DFT results

Crystal & Symmetry & Case & Theory & Theoretical E$_g$ [eV] \\
\hline
monoclinic ordered CuIn$_{0.5}$Al$_{0.5}$O$_2$ & C2/m & uniaxially strained by +1.6% along [010], zero transverse strain & DFT-PBEsol & 0.95 \\